DFT results

hydroxylated α-cristobalite SiO2(101) (single silanols, 4.9 OH/nm²), surface O atom (bonded to Si, and to Sb of the adsorbate; 0.3 Å below the adsorbate-free surface's top heavy atom) beside the adsorbed product of the step O-Sb(OEt)2* + H2S → O-Sb(OEt)(SH)* + EtOH (earlier: Sb(OEt)3 binds at O-H and loses OEt as EtOH), coverage 0.61 per nm² by r²SCAN on r²SCAN+rVV10 geometries (remark: the product may have lower forms) => Bader charge of O (ground state) -1.47 e
pristine wurtzite ZnO(10-10), surface O atom (bonded to 4 Zn; 0.1 Å below the adsorbate-free surface's top heavy atom) beside the adsorbed product of the step WF6 → WF5* + F*, coverage 0.75 per nm² by r²SCAN on r²SCAN+rVV10 geometries (remark: the product may have lower forms) => Bader charge of O (ground state) -1.26 e, Bader charge of O (with the core hole, counting its charge) -0.79 e
hydroxylated monoclinic HfO2(001), with 7.6 bridging OH per nm², surface O atom (bonded to H and 2 Hf; accepting an H bond from O; 0.2 Å below the adsorbate-free surface's top heavy atom) beside reacted HCl (split into Cl (on Hf) and H (on O)), coverage 0.95 per nm² by r²SCAN on r²SCAN+rVV10 geometries (remark: other products may be lower) => Bader charge of O (ground state) -1.38 e, Bader charge of O (with the core hole, counting its charge) -0.94 e
monoclinic Ga2O3, chromium incorporated on the gallium sublattice (Cr_{Ga}), charge +3, on the Ga site with 4 O at 1.84 to 1.87 Å by DFT-r2SCAN => Bader charge of O (one atom 1.6 Å from the defect's centre) -0.89 e, Bader charge of O (mean over 3 atoms 1.7 Å from the defect's centre) -0.95 e, Bader charge of Ga (mean over 2 atoms 3.1 Å from the defect's centre) 1.92 e, Bader charge of O (mean over 4 atoms 3.3 Å from the defect's centre) -1.28 e, Bader charge of O (mean over 4 atoms 3.4 Å from the defect's centre) -1.29 e, Bader charge of Ga (one atom 3.4 Å from the defect's centre) 2.00 e
hydroxylated α-Al2O3(0001) slab carrying 15.3 bridging OH groups per square nanometer of surface, surface O atom (bonded to H and 2 Al, and to Al of the adsorbate; 0.1 Å above the adsorbate-free surface's top heavy atom) beside the adsorbed product of the step O-H* + O-AlMe(OiPr)* → (O)2Al(OiPr)* + CH4 (earlier: AlMe2(OiPr) monomer binds at O-H and loses Me as CH4), coverage 0.73 per nm² by r²SCAN on r²SCAN+rVV10 geometries (remark: the product may have lower forms) => Bader charge of O (ground state) -1.53 e, Bader charge of O (with the core hole, counting its charge) -0.94 e
baddeleyite (ZrO2), complex of titanium incorporated on the zirconium sublattice and silicon incorporated on the zirconium sublattice (Ti_{Zr}–Si_{Zr}), charge 0, atom: O with 1 Si at 1.66 Å, 1 Zr at 2.20 Å and 1 Ti at 2.25 Å, 1.7 Å from the defect by DFT-r2SCAN => Bader charge of O (ground state) -1.46 e, change in the Bader charge of O (from the perfect crystal) -0.16 e